Calculations on a sheet of SnGe2S5Se with revPBE (remark: doubtful: it includes the strain energy of another functional's geometry) yield an alloy formation energy referenced to the corresponding Sn<sub>3</sub>S<sub>5</sub>Se and Ge<sub>3</sub>S<sub>5</sub>Se sheets of 10.62 meV per atom.